Calculated properties

harmonic transition-state theory on rev-vdW-DF2 gives (CH3)2NNH2* dissociation to CH3N(CH2)NH2* + H* on C6H6/Mo(110) with 1.7 C6H6 species/nm² (in-plane cell area 1.75 nm²) (remark: this method missed its lab check on clean surfaces' barriers; any barrier to entering the layer is left out; may be too fast, as any rise to the separated fragments isn't counted) a log10 γ (reaction probability per gas-phase collision with the surface, no blocking by the layer, 300 °C) of 0.0.